Relaxed structures from a DFT study of Be on Si's site next to Ga on Si's site in SiC (P63mc)

They can include metastable forms and reference structures, such as a clean host or a free molecule. Learned potentials proposed many of the starting structures, and made any amorphous part.

A periodic cell (BeC200GaSi198, charge -2, net moment 1 μB), relaxed in DD-r2SCAN (15.1% exact exchange):
400
Lattice="15.3472 0 0 -7.6736 13.291 0 0 0 20.0951" pbc="T T T"
Si 0.001 -0.001 0.002
Si 3.073 0.004 0.004
Si 6.133 0.006 0.004
Si 9.204 0 0.003
Si -1.535 2.658 0.003
Si 1.538 2.657 0.003
Si 4.601 2.667 0.035
Si 7.664 2.665 0.008
Si 10.738 2.66 0.003
Si -3.07 5.318 0.003
Si 0.005 5.317 0.005
Si 6.13 5.315 0.047
Si 9.201 5.321 0.006
Si -4.604 7.976 0.002
Si -1.534 7.976 0.001
Si 1.528 7.975 0.007
Si 4.618 7.974 0.012
Si 7.675 7.973 0.005
Si -6.137 10.633 0.001
Si -3.069 10.635 0
Si -0.002 10.633 0.002
Si 3.07 10.625 0.006
Si 6.142 10.629 0.002
Si 4.603 13.289 0.003
C 2.96 5.257 1.798
C 1.456 8.012 1.85
C 4.704 8.026 1.849
C 3.064 0 1.885
C 6.136 0.008 1.885
C 9.207 0.002 1.885
C 12.275 -0.001 1.885
C 1.518 2.63 1.883
C 4.586 2.661 1.878
C 7.668 2.664 1.885
C 10.739 2.658 1.885
C 13.807 2.654 1.886
C -0.012 5.313 1.886
C 6.147 5.332 1.888
C 9.214 5.317 1.886
C 12.275 5.315 1.885
C -4.601 7.976 1.884
C -1.549 7.974 1.884
C 7.697 7.984 1.885
C -6.135 10.637 1.884
C -3.07 10.636 1.883
C -0.007 10.646 1.884
C 3.072 10.629 1.887
C 6.15 10.649 1.884
C 7.67 13.288 1.884
Si -0.002 1.763 2.512
Si 3.09 1.795 2.506
Si 6.105 1.805 2.504
Si 9.195 1.778 2.511
Si 12.272 1.771 2.512
Si -1.537 4.429 2.513
Si 1.531 4.395 2.513
Si 10.737 4.432 2.511
Si 7.639 4.451 2.504
Si -3.072 7.09 2.511
Si 0.001 7.094 2.506
Ga 3.114 7.071 2.536
Si 6.147 7.072 2.5
Si 9.21 7.09 2.508
Si -4.603 9.748 2.509
Si -1.535 9.747 2.509
Si 1.528 9.737 2.506
Si 4.623 9.737 2.504
Si 7.677 9.745 2.508
Si -6.136 12.408 2.51
Si -3.072 12.413 2.508
Si -0.008 12.414 2.511
Si 3.066 12.399 2.511
Si 6.141 12.405 2.511
Be 4.752 4.371 2.587
C -0.003 1.77 4.405
C 3.068 1.773 4.403
C 6.134 1.776 4.401
C 9.205 1.773 4.403
C 12.275 1.772 4.404
C -1.537 4.429 4.405
C 1.534 4.426 4.405
C 4.604 4.434 4.419
C 7.672 4.434 4.403
C 10.742 4.431 4.404
C -3.069 7.089 4.404
C 0.002 7.088 4.404
C 6.141 7.093 4.405
C 9.21 7.09 4.403
C -4.603 9.748 4.402
C -1.535 9.747 4.402
C 1.534 9.743 4.403
C 4.606 9.745 4.403
C 7.675 9.748 4.403
C -6.139 12.406 4.403
C -3.071 12.406 4.402
C -0.003 12.406 4.403
C 3.067 12.404 4.403
C 6.138 12.405 4.404
C 3.073 7.086 4.521
Si -0.001 0 5.021
Si 3.07 0.01 5.017
Si 6.136 0.011 5.016
Si 9.205 0.001 5.019
Si -1.535 2.658 5.02
Si 1.54 2.661 5.019
Si 4.599 2.696 5.004
Si 7.663 2.666 5.013
Si 10.738 2.659 5.019
Si -3.07 5.316 5.02
Si 0.009 5.315 5.017
Si 3.099 5.307 5.018
Si 6.108 5.309 5.002
Si 9.198 5.315 5.017
Si -1.529 7.972 5.019
Si 1.549 7.964 5.036
Si 4.602 7.964 5.035
Si 7.665 7.97 5.018
Si 10.741 7.974 5.02
Si -6.14 10.634 5.019
Si -3.068 10.636 5.019
Si 0.004 10.631 5.018
Si 3.071 10.625 5.016
Si 6.136 10.628 5.019
Si 4.602 13.289 5.02
C 0 -0.001 6.909
C 3.069 -0.001 6.908
C 6.138 0.001 6.907
C 9.207 0 6.907
C 12.277 0 6.908
C -1.536 2.658 6.909
C 1.534 2.656 6.911
C 4.602 2.653 6.913
C 7.672 2.66 6.906
C 10.742 2.659 6.908
C -3.07 5.317 6.908
C -0.001 5.317 6.909
C 3.065 5.307 6.928
C 6.143 5.321 6.913
C 9.208 5.318 6.908
C -4.604 7.976 6.908
C -1.536 7.976 6.909
C 1.525 7.98 6.928
C 4.615 7.98 6.929
C 7.676 7.977 6.91
C -6.138 10.633 6.908
C -3.069 10.633 6.907
C -0.002 10.633 6.909
C 3.069 10.632 6.908
C 6.14 10.633 6.91
Si 1.536 0.887 7.533
Si 4.604 0.891 7.532
Si 7.671 0.889 7.53
Si 10.741 0.886 7.532
Si 13.812 0.886 7.533
Si 0.003 3.545 7.532
Si 3.073 3.544 7.538
Si 6.133 3.549 7.529
Si 9.204 3.546 7.531
Si 12.277 3.545 7.532
Si -1.533 6.202 7.532
Si 1.54 6.2 7.537
Si 4.603 6.198 7.534
Si 7.669 6.202 7.533
Si 10.741 6.202 7.532
Si -3.069 8.861 7.532
Si -0.001 8.862 7.54
Si 3.071 8.857 7.537
Si 6.141 8.86 7.541
Si 9.207 8.86 7.533
Si -4.604 11.521 7.532
Si -1.534 11.522 7.531
Si 1.535 11.518 7.532
Si 4.604 11.516 7.532
Si 7.673 11.519 7.533
C 1.534 0.885 9.427
C 4.604 0.884 9.428
C 7.673 0.886 9.425
C 10.742 0.886 9.426
C 13.812 0.886 9.426
C -0.001 3.544 9.427
C 3.068 3.54 9.434
C 6.138 3.544 9.428
C 9.208 3.545 9.426
C 12.277 3.544 9.426
C -1.535 6.203 9.427
C 1.532 6.203 9.433
C 4.604 6.202 9.433
C 7.675 6.204 9.429
C 10.743 6.203 9.426
C -3.07 8.861 9.426
C -0.004 8.863 9.433
C 3.069 8.862 9.432
C 6.143 8.863 9.434
C 9.209 8.861 9.427
C -4.604 11.519 9.426
C -1.535 11.519 9.426
C 1.534 11.519 9.426
C 4.604 11.519 9.427
C 7.674 11.519 9.427
Si 0 0 10.045
Si 3.07 0 10.045
Si 6.138 0.001 10.045
Si 9.207 0 10.044
Si 12.277 0 10.045
Si -1.535 2.659 10.045
Si 1.535 2.658 10.047
Si 4.604 2.658 10.046
Si 7.671 2.659 10.044
Si 10.742 2.659 10.044
Si -3.07 5.317 10.045
Si 0 5.317 10.046
Si 3.069 5.315 10.046
Si 6.139 5.317 10.045
Si 9.207 5.317 10.045
Si -4.604 7.975 10.045
Si -1.536 7.975 10.047
Si 1.534 7.975 10.047
Si 4.605 7.974 10.047
Si 7.675 7.975 10.048
Si -6.138 10.633 10.045
Si -3.069 10.633 10.044
Si -0.001 10.634 10.047
Si 3.069 10.632 10.046
Si 6.14 10.633 10.047
C -0.001 0 11.93
C 3.069 0 11.931
C 6.139 0 11.931
C 9.208 0.001 11.931
C 12.277 0 11.931
C -1.536 2.658 11.93
C 1.533 2.657 11.932
C 4.605 2.658 11.932
C 7.674 2.658 11.93
C 10.743 2.658 11.931
C -3.07 5.316 11.931
C -0.001 5.316 11.932
C 3.069 5.316 11.933
C 6.14 5.316 11.932
C 9.209 5.316 11.931
C -4.604 7.975 11.931
C -1.536 7.974 11.932
C 1.534 7.975 11.933
C 4.604 7.975 11.933
C 7.675 7.975 11.933
C -6.139 10.633 11.931
C -3.07 10.633 11.93
C 0 10.634 11.932
C 3.069 10.634 11.932
C 6.139 10.634 11.933
Si -0.001 1.772 12.559
Si 3.07 1.772 12.56
Si 6.139 1.772 12.56
Si 9.207 1.773 12.56
Si 12.277 1.772 12.56
Si -1.535 4.43 12.56
Si 1.535 4.43 12.56
Si 4.604 4.431 12.56
Si 7.673 4.43 12.56
Si 10.742 4.43 12.56
Si -3.07 7.088 12.56
Si 0 7.088 12.56
Si 3.07 7.088 12.561
Si 6.139 7.088 12.561
Si 9.209 7.088 12.56
Si -4.604 9.747 12.559
Si -1.535 9.747 12.56
Si 1.535 9.747 12.56
Si 4.604 9.747 12.561
Si 7.674 9.747 12.56
Si -6.139 12.405 12.559
Si -3.069 12.406 12.559
Si 0 12.406 12.56
Si 3.069 12.405 12.56
Si 6.138 12.406 12.56
C -0.002 1.772 14.448
C 3.069 1.772 14.448
C 6.14 1.772 14.448
C 9.208 1.772 14.45
C 12.277 1.772 14.45
C -1.536 4.43 14.449
C 1.534 4.43 14.449
C 4.605 4.43 14.448
C 7.674 4.43 14.449
C 10.743 4.43 14.449
C -3.07 7.088 14.448
C 0 7.088 14.449
C 3.07 7.089 14.449
C 6.139 7.088 14.449
C 9.209 7.088 14.448
C -4.604 9.747 14.449
C -1.535 9.747 14.449
C 1.535 9.748 14.449
C 4.604 9.747 14.45
C 7.674 9.747 14.449
C -6.14 12.405 14.449
C -3.069 12.405 14.449
C 0 12.406 14.448
C 6.138 12.406 14.449
C 3.069 12.405 14.45
Si -0.001 0 15.072
Si 3.069 0.001 15.072
Si 6.139 0.001 15.073
Si 9.208 0 15.074
Si 12.277 0 15.073
Si -1.536 2.658 15.073
Si 1.533 2.658 15.07
Si 4.606 2.658 15.072
Si 7.673 2.659 15.075
Si 10.742 2.658 15.074
Si -3.07 5.316 15.073
Si 0 5.316 15.072
Si 3.07 5.316 15.074
Si 6.139 5.316 15.075
Si 9.208 5.316 15.074
Si -4.604 7.974 15.072
Si -1.535 7.974 15.071
Si 1.536 7.975 15.073
Si 4.604 7.974 15.075
Si 7.674 7.974 15.072
Si -6.139 10.633 15.072
Si -3.069 10.633 15.072
Si 0 10.634 15.072
Si 3.069 10.632 15.074
Si 6.138 10.634 15.072
C 1.532 2.656 16.948
C 4.607 2.656 16.947
C 7.676 7.974 16.949
C -0.001 0 16.953
C 3.069 0 16.952
C 6.139 0.001 16.953
C 9.208 0 16.955
C 12.277 0 16.955
C -1.536 2.658 16.955
C 7.672 2.659 16.955
C 10.742 2.658 16.956
C -3.07 5.316 16.955
C -0.002 5.315 16.951
C 3.07 5.315 16.951
C 6.14 5.316 16.952
C 9.208 5.316 16.954
C -4.604 7.975 16.953
C -1.536 7.974 16.95
C 1.534 7.976 16.951
C 4.606 7.975 16.953
C -6.138 10.633 16.953
C -3.069 10.633 16.953
C 0 10.635 16.951
C 3.069 10.632 16.955
C 6.139 10.635 16.95
Si 1.535 0.886 17.585
Si 4.604 0.888 17.589
Si 7.672 0.888 17.589
Si 10.742 0.886 17.587
Si 13.812 0.886 17.587
Si 0.001 3.544 17.586
Si 3.071 3.537 17.58
Si 6.136 3.547 17.596
Si 9.206 3.545 17.589
Si 12.277 3.544 17.587
Si -1.534 6.202 17.586
Si 1.535 6.203 17.583
Si 4.607 6.202 17.594
Si 7.672 6.203 17.592
Si 10.742 6.202 17.587
Si -3.069 8.861 17.585
Si -0.002 8.862 17.582
Si 3.071 8.858 17.592
Si 6.143 8.861 17.583
Si 9.208 8.86 17.586
Si -4.604 11.521 17.586
Si -1.535 11.521 17.586
Si 1.535 11.518 17.588
Si 4.604 11.517 17.587
Si 7.674 11.519 17.585
C 3.068 3.526 19.448
C 1.533 0.883 19.471
C 4.603 0.887 19.468
C 7.673 0.888 19.474
C 10.742 0.886 19.475
C 13.811 0.885 19.474
C -0.001 3.543 19.473
C 6.136 3.546 19.475
C 9.207 3.545 19.475
C 12.276 3.544 19.475
C -1.535 6.202 19.473
C 1.528 6.204 19.462
C 4.605 6.201 19.471
C 7.672 6.204 19.47
C 10.743 6.203 19.473
C -3.07 8.862 19.471
C -0.008 8.865 19.459
C 3.071 8.858 19.474
C 6.15 8.866 19.457
C 9.212 8.863 19.471
C -4.604 11.52 19.472
C -1.535 11.522 19.472
C 1.535 11.519 19.474
C 4.605 11.518 19.474
C 7.675 11.52 19.471
Si 3.073 5.292 20.078

A periodic cell (BeC200GaSi198, charge -2, net moment 1 μB), relaxed in r2SCAN:
400
Lattice="15.3893 0 0 -7.6947 13.3275 0 0 0 20.1545" pbc="T T T"
Si 0.001 -0.001 0.002
Si 3.081 0.004 0.004
Si 6.15 0.007 0.004
Si 9.229 0 0.003
Si -1.539 2.665 0.003
Si 1.542 2.663 0.003
Si 4.611 2.675 0.032
Si 7.684 2.673 0.008
Si 10.767 2.667 0.003
Si -3.079 5.332 0.003
Si 0.006 5.331 0.005
Si 6.146 5.331 0.05
Si 9.226 5.335 0.006
Si -4.616 7.998 0.002
Si -1.538 7.998 0.002
Si 1.534 7.994 0.005
Si 4.631 7.995 0.012
Si 7.697 7.994 0.005
Si -6.154 10.662 0.001
Si -3.077 10.664 0.001
Si -0.002 10.661 0.001
Si 3.078 10.654 0.006
Si 6.159 10.658 0.002
Si 4.615 13.325 0.003
C 3.003 5.242 1.815
C 6.151 0.01 1.89
C 9.232 0.003 1.891
C 12.308 -0.001 1.89
C 1.52 2.637 1.887
C 4.594 2.664 1.879
C 7.689 2.673 1.891
C 10.768 2.665 1.89
C 13.844 2.661 1.891
C -0.01 5.326 1.891
C 6.164 5.348 1.894
C 9.239 5.332 1.892
C 12.309 5.329 1.891
C -4.612 7.998 1.889
C -1.552 7.995 1.89
C 1.46 8.03 1.854
C 4.715 8.046 1.854
C 7.719 8.007 1.89
C -6.152 10.666 1.889
C -3.077 10.665 1.889
C -0.006 10.673 1.889
C 3.081 10.658 1.892
C 6.167 10.678 1.889
C -4.623 13.326 1.89
C 7.691 13.324 1.889
Si -0.003 1.769 2.519
Si 3.094 1.799 2.512
Si 6.122 1.817 2.514
Si 9.22 1.784 2.518
Si 12.305 1.776 2.519
Si -1.54 4.441 2.52
Si 1.545 4.412 2.516
Si 10.766 4.444 2.519
Si 7.658 4.466 2.512
Si -3.08 7.109 2.518
Si 0.001 7.11 2.514
Ga 3.128 7.075 2.541
Si 6.167 7.091 2.506
Si 9.236 7.11 2.516
Si -4.616 9.775 2.517
Si -1.539 9.774 2.516
Si 1.536 9.762 2.515
Si 4.636 9.762 2.512
Si 7.699 9.772 2.516
Si -6.154 12.442 2.517
Si -3.081 12.448 2.516
Si -0.007 12.449 2.519
Si 3.075 12.433 2.519
Si 6.157 12.439 2.518
Be 4.722 4.424 2.582
C -0.003 1.775 4.417
C 3.076 1.779 4.415
C 6.15 1.783 4.414
C 9.23 1.778 4.416
C 12.308 1.776 4.416
C -1.541 4.441 4.417
C 1.539 4.438 4.416
C 4.618 4.448 4.432
C 7.693 4.447 4.416
C 10.771 4.443 4.417
C -3.077 7.108 4.416
C 0.002 7.107 4.416
C 6.158 7.113 4.417
C 9.236 7.11 4.416
C -4.616 9.775 4.415
C -1.539 9.773 4.415
C 1.539 9.769 4.417
C 4.619 9.771 4.416
C 7.697 9.775 4.416
C -6.156 12.44 4.416
C -3.079 12.441 4.414
C -0.003 12.441 4.416
C 3.076 12.438 4.416
C 6.154 12.439 4.417
C 3.083 7.105 4.532
Si -0.001 0 5.036
Si 3.078 0.011 5.032
Si 6.152 0.012 5.031
Si 9.231 0.002 5.034
Si -1.539 2.665 5.035
Si 1.544 2.669 5.033
Si 4.611 2.707 5.018
Si 7.684 2.675 5.029
Si 10.768 2.666 5.034
Si -3.078 5.33 5.035
Si 0.01 5.329 5.031
Si 3.107 5.32 5.034
Si 6.124 5.323 5.017
Si 9.223 5.33 5.032
Si -1.533 7.994 5.034
Si 4.615 7.985 5.05
Si 7.686 7.992 5.033
Si 10.771 7.996 5.035
Si -6.157 10.663 5.035
Si -3.077 10.665 5.034
Si 0.004 10.66 5.033
Si 3.08 10.654 5.031
Si 6.153 10.657 5.034
Si 4.615 13.326 5.035
Si 1.554 7.984 5.05
C 0 0 6.929
C 3.078 0 6.928
C 6.155 0.001 6.927
C 9.232 0 6.928
C 12.31 0 6.928
C -1.54 2.665 6.929
C 1.538 2.664 6.93
C 4.615 2.661 6.932
C 7.693 2.667 6.927
C 10.771 2.666 6.928
C -3.078 5.332 6.928
C 0 5.331 6.929
C 3.073 5.322 6.949
C 6.16 5.336 6.934
C 9.234 5.333 6.929
C -4.616 7.998 6.928
C -1.54 7.998 6.929
C 1.529 8.001 6.948
C 4.627 8.002 6.949
C 7.698 7.999 6.931
C -6.155 10.663 6.928
C -3.078 10.663 6.927
C -0.001 10.663 6.928
C 3.078 10.661 6.928
C 6.157 10.662 6.93
Si 1.54 0.89 7.555
Si 4.616 0.894 7.554
Si 7.692 0.892 7.553
Si 10.771 0.889 7.554
Si 13.85 0.888 7.555
Si 0.003 3.555 7.554
Si 3.081 3.554 7.56
Si 6.149 3.559 7.551
Si 9.229 3.556 7.553
Si 12.31 3.554 7.555
Si -1.537 6.219 7.555
Si 1.544 6.217 7.559
Si 4.616 6.215 7.557
Si 7.69 6.219 7.555
Si 10.771 6.219 7.554
Si -3.077 8.885 7.555
Si -0.001 8.886 7.562
Si 3.079 8.881 7.559
Si 6.158 8.884 7.563
Si 9.233 8.885 7.555
Si 1.539 11.549 7.554
Si 4.616 11.548 7.555
Si -4.617 11.553 7.554
Si -1.538 11.554 7.553
Si 7.694 11.55 7.555
C 1.538 0.888 9.455
C 4.617 0.887 9.456
C 7.694 0.889 9.453
C 10.772 0.889 9.453
C 13.85 0.888 9.454
C -0.001 3.554 9.455
C 3.077 3.55 9.462
C 6.155 3.554 9.455
C 9.233 3.555 9.453
C 12.311 3.554 9.454
C -1.54 6.22 9.455
C 1.536 6.22 9.461
C 4.617 6.22 9.461
C 7.697 6.222 9.458
C 10.773 6.22 9.454
C -3.078 8.886 9.454
C -0.004 8.888 9.46
C 3.077 8.886 9.46
C 6.16 8.887 9.462
C 9.235 8.886 9.455
C -4.617 11.551 9.454
C -1.539 11.551 9.453
C 1.538 11.551 9.454
C 4.617 11.55 9.455
C 7.695 11.551 9.455
Si 0 0 10.075
Si 3.079 0 10.075
Si 6.155 0.001 10.074
Si 9.232 0 10.074
Si 12.311 0 10.075
Si -1.539 2.666 10.075
Si 1.539 2.665 10.077
Si 4.617 2.665 10.076
Si 7.692 2.667 10.074
Si 10.771 2.666 10.074
Si -3.078 5.332 10.075
Si 0 5.332 10.077
Si 3.078 5.33 10.076
Si 6.155 5.331 10.075
Si 9.233 5.332 10.075
Si -4.617 7.997 10.075
Si -1.54 7.997 10.077
Si 1.538 7.996 10.077
Si 4.618 7.996 10.077
Si 7.696 7.997 10.078
Si -6.155 10.662 10.075
Si -3.078 10.663 10.074
Si -0.001 10.663 10.077
Si 3.077 10.661 10.076
Si 6.157 10.662 10.077
C -0.001 0 11.965
C 3.077 0 11.966
C 6.156 0 11.966
C 9.233 0.001 11.966
C 12.311 0 11.966
C -1.54 2.665 11.966
C 1.537 2.665 11.968
C 4.617 2.665 11.967
C 7.695 2.666 11.966
C 10.772 2.666 11.966
C -3.078 5.331 11.966
C -0.001 5.33 11.968
C 3.077 5.331 11.968
C 6.157 5.331 11.967
C 9.234 5.331 11.967
C -4.617 7.997 11.966
C -1.54 7.996 11.967
C 1.538 7.997 11.968
C 4.617 7.997 11.968
C 7.696 7.997 11.969
C -6.156 10.662 11.966
C -3.078 10.662 11.965
C 0 10.663 11.967
C 3.078 10.663 11.967
C 6.155 10.663 11.968
Si -0.001 1.777 12.596
Si 3.078 1.777 12.597
Si 6.156 1.777 12.597
Si 9.233 1.778 12.597
Si 12.311 1.777 12.597
Si -1.54 4.442 12.597
Si 1.539 4.443 12.597
Si 4.617 4.443 12.598
Si 7.694 4.443 12.598
Si 10.772 4.442 12.597
Si -3.078 7.108 12.597
Si 0 7.108 12.598
Si 3.078 7.108 12.598
Si 6.156 7.108 12.598
Si 9.234 7.108 12.597
Si -4.617 9.774 12.596
Si -1.539 9.774 12.597
Si 1.539 9.774 12.598
Si 4.616 9.773 12.598
Si 7.695 9.774 12.597
Si -6.156 12.439 12.596
Si -3.078 12.44 12.596
Si 0 12.44 12.597
Si 3.077 12.439 12.597
Si 6.155 12.44 12.597
C -0.002 1.776 14.49
C 3.078 1.777 14.491
C 6.157 1.777 14.49
C 9.233 1.777 14.493
C 12.31 1.777 14.492
C -1.54 4.442 14.492
C 1.538 4.442 14.491
C 4.617 4.442 14.491
C 7.695 4.442 14.492
C 10.772 4.442 14.492
C -3.078 7.107 14.491
C 0 7.108 14.492
C 3.078 7.108 14.492
C 6.156 7.108 14.492
C 9.235 7.107 14.491
C -4.617 9.774 14.491
C -1.539 9.774 14.491
C 1.539 9.774 14.492
C 4.617 9.774 14.492
C 7.695 9.774 14.491
C -6.157 12.439 14.491
C -3.078 12.439 14.491
C 0 12.44 14.491
C 3.077 12.439 14.493
C 6.155 12.44 14.491
Si -0.001 0 15.117
Si 3.078 0.001 15.117
Si 6.156 0.001 15.117
Si 9.233 0 15.119
Si 12.311 0 15.118
Si -1.54 2.665 15.118
Si 1.537 2.665 15.115
Si 4.618 2.666 15.117
Si 7.694 2.666 15.12
Si 10.771 2.666 15.118
Si -3.078 5.33 15.118
Si 0 5.33 15.117
Si 3.079 5.331 15.119
Si 6.155 5.331 15.121
Si 9.233 5.331 15.119
Si -4.617 7.996 15.117
Si -1.539 7.996 15.116
Si 1.54 7.996 15.118
Si 4.617 7.996 15.12
Si 7.695 7.996 15.117
Si -6.156 10.662 15.117
Si -3.078 10.663 15.117
Si 0 10.663 15.116
Si 3.078 10.661 15.119
Si 6.155 10.663 15.116
C -0.001 0 17.003
C 3.077 0 17.001
C 6.156 0 17.002
C 9.233 0 17.005
C 12.31 0 17.005
C 1.535 2.663 16.997
C 4.619 2.664 16.997
C 7.693 2.667 17.006
C 10.771 2.666 17.006
C 13.849 2.665 17.005
C -3.078 5.331 17.005
C -0.002 5.33 17.001
C 3.078 5.329 17.001
C 6.156 5.331 17.003
C 9.234 5.331 17.004
C -4.616 7.996 17.003
C -1.54 7.996 17
C 1.539 7.997 17.001
C 4.618 7.996 17.003
C 7.698 7.996 16.999
C -6.155 10.662 17.003
C -3.078 10.662 17.003
C 0 10.664 17.001
C 3.078 10.661 17.005
C 6.156 10.664 17.001
Si 1.539 0.888 17.637
Si 4.617 0.891 17.64
Si 7.693 0.891 17.641
Si 10.771 0.888 17.639
Si 13.85 0.888 17.638
Si 3.078 3.547 17.632
Si 0.001 3.553 17.638
Si 6.152 3.557 17.648
Si 9.231 3.555 17.641
Si 12.31 3.554 17.639
Si -1.538 6.219 17.638
Si 1.539 6.219 17.637
Si 4.619 6.218 17.648
Si 7.693 6.22 17.644
Si 10.771 6.219 17.639
Si -3.078 8.885 17.637
Si -0.002 8.886 17.634
Si 3.08 8.882 17.644
Si 6.16 8.885 17.635
Si 9.233 8.885 17.637
Si 1.539 11.55 17.639
Si 4.617 11.549 17.639
Si -4.617 11.552 17.637
Si -1.539 11.553 17.638
Si 7.695 11.55 17.637
C 1.537 0.885 19.528
C 4.616 0.889 19.524
C 7.693 0.891 19.532
C 10.771 0.888 19.532
C 13.849 0.887 19.531
C 3.075 3.535 19.505
C -0.002 3.552 19.53
C 6.152 3.557 19.533
C 9.231 3.555 19.532
C 12.31 3.553 19.532
C -1.539 6.219 19.531
C 1.534 6.219 19.52
C 4.616 6.217 19.53
C 7.694 6.221 19.527
C 10.773 6.22 19.531
C -3.078 8.886 19.529
C -0.007 8.889 19.517
C 3.08 8.882 19.532
C 6.167 8.89 19.515
C 9.238 8.887 19.528
C 4.617 11.549 19.532
C -4.616 11.552 19.529
C -1.539 11.553 19.53
C 1.539 11.55 19.532
C 7.696 11.551 19.529
Si 3.082 5.305 20.151
